Computed values

With PET-OMat-S (machine-learned potential), we obtain for substitutional silicon on the arsenic site (Si_As) (site 2 of 2) in InGa2P2As [P3m1, no. 156] (1-in-6 replacement) a substitution energy E_sub of 1.25 eV.
With optB88-vdW, we obtain for Cd substituting for Hg (site 2 of 2) in Hg2Zn4S3Se3 [P3m1] (1 in 8) (remark: doubtful: it includes the strain energy of another functional's geometry) a substitution energy E_sub of -0.75 eV.
With PET-OMat-S (machine-learned potential), we obtain for substitutional zinc on the aluminum site (Zn_Al) in Co2FeAl [Fm-3m, no. 225] (1-in-8 replacement) a substitution energy E_sub of 1.17 eV.
With BEEF-vdW, we obtain for substitutional palladium on the copper site (Pd_Cu) (next to 6 Hf and 3 Zn) in HfCuZn [P31m, no. 157] (1-in-9 replacement) a substitution energy E_sub of -0.88 eV.
With r2SCAN+SOC, we obtain for substitutional arsenic on the phosphorus site (As_P) in La8P3NS3 [R-3m, no. 166] (1-in-6 replacement) (remark: doubtful: it includes the strain energy of another functional's geometry) a substitution energy E_sub of 0.14 eV.
Calculations on Zn substituting for Ga (site 3 of 3) in YCu6Ga6 [C2/m] (1 in 12) with PBEsol yield a substitution energy E_sub of 0.18 eV.
Calculations on Se substituting for P in Sc2PAs [R-3m] (1 in 13) with r2SCAN+rVV10+SOC (remark: doubtful) yield a substitution energy E_sub of -1.09 eV.
Calculations on substitutional zinc on the germanium site (Zn_Ge) in CaGeO3 perovskite [Pnma, no. 62] (1-in-8 replacement) with r2SCAN yield a substitution energy E_sub of 4.35 eV.
With PBEsol, we obtain for Si substituting for Al in Y2Cu3Zn4Al [P-4m2] (1 in 4) a substitution energy E_sub of -0.10 eV.
With AM05, we obtain for substitutional cesium on the rubidium site (Cs_Rb) in RbMo3S3 [P6_3/m, no. 176] (1-in-4 replacement) (remark: doubtful: it includes the strain energy of another functional's geometry) a substitution energy E_sub of -0.11 eV.
With mBEEF, we obtain for substitutional nickel on the aluminum site (Ni_Al) (6-fold site) in Al2SiO5 [Pnnm, no. 58] (1-in-8 replacement) (remark: doubtful: it includes the strain energy of another functional's geometry) a substitution energy E_sub of 5.77 eV.
With HSE06, we obtain for Ti substituting for Sc in a sheet of ScI3 (1 in 8) a substitution energy E_sub of 1.69 eV.